Computed values

Calculations on a substitutional Ni atom in gold with RPBE (remark: the same calculation in PBEsol missed its lab check) yield a trace of the relaxation volume tensor of -6.6 Å3, a rate of change of formation energy with (111) in-plane biaxial tensile strain of 29 meV/% and a formation energy change per unit tensile strain under [100] uniaxial stress of 4 meV/%.
With r2SCAN, we obtain for an interstitial N atom in zincblende silicon carbide (lowest-energy configuration for each charge state) (remark: the spin is unsure; not checked against measurements) a relaxation volume ΔV_rel of the +1 charge state, Fermi energy at the valence band edge of 10.6 Å3, a relaxation volume (charge state +1, electron reservoir at the CBM) of 10.2 Å3, a minimum dE_f/dε over defect orientations for biaxial tensile strain in the (001) plane, q = +1, E_F at the VBM of -353 meV/%, a maximum dE_f/dε over defect orientations for biaxial tensile strain in the (001) plane, q = +1, E_F at the VBM of -39 meV/%, a lowest slope of formation energy vs. tensile strain among defect orientations, uniaxial stress along [110], charge +1, Fermi level at the valence band maximum of -187 meV/% and an upper limit over orientations of the formation energy vs. tensile strain slope, uniaxial stress along [110], charge +1, Fermi energy at the valence band edge of -7 meV/%.
With DD-r2SCAN, we obtain for a Cr substitutional on Ga in monoclinic gallium oxide (lowest-energy configuration for each charge state) (remark: not checked against measurements) a relaxation volume in charge state 0 of 0.5 Å3.
With PBEsol, we obtain for a Ga substitutional on Co in CaF2-type cobalt disilicide (remark: not checked against measurements) a trace of the relaxation volume tensor of 9.6 Å3, a rate of change of formation energy with (001) in-plane biaxial tensile strain of -91 meV/% and a formation energy change per unit tensile strain under [100] uniaxial stress of -28 meV/%.
Calculations on a Si-site vacancy in β-silicon nitride (lowest-energy configuration for each charge state) with r2SCAN (remark: not checked against measurements) yield a relaxation volume ΔV_rel of the -1 charge state, Fermi energy at the valence band edge of -1.3 Å3 and a relaxation volume (charge state -1, electron reservoir at the CBM) of -3.6 Å3.
Calculations on Rh on Hf's site in monoclinic HfO2 in P21/c (in its lowest form at each charge) with HSE06 (remark: not checked against measurements) yield a relaxation volume ΔV_rel of the -1 charge state, Fermi energy at the valence band edge of -0.3 Å3, a relaxation volume (charge state -1, electron reservoir at the CBM) of -0.4 Å3, a dΔE_f/dε for (001) in-plane biaxial strain (positive in tension), q = -1, ε_F = 0 at the VBM of 38 meV/% and a strain coefficient of the formation energy for uniaxial stress along [100], tension positive, charge state q = -1, E_F = VBM of -42 meV/%.
Calculations on a vacancy of W in W in Im-3m (in the lowest form on its migration path) with r2SCAN (remark: the same calculation in PBEsol missed its lab check) yield a trace of the relaxation volume tensor of -5.5 Å3.
With r2SCAN, we obtain for Al on Zn's site in wurtzite ZnO in P63mc (in its lowest form at each charge) (remark: not checked against measurements) a relaxation volume ΔV_rel of the +1 charge state, Fermi energy at the valence band edge of -1.5 Å3, a relaxation volume (charge state +1, electron reservoir at the CBM) of 0.1 Å3, a dΔE_f/dε for (001) in-plane biaxial strain (positive in tension), q = +1, ε_F = 0 at the VBM of 2 meV/% and a strain coefficient of the formation energy for uniaxial stress along [100], tension positive, charge state q = +1, E_F = VBM of 1 meV/%.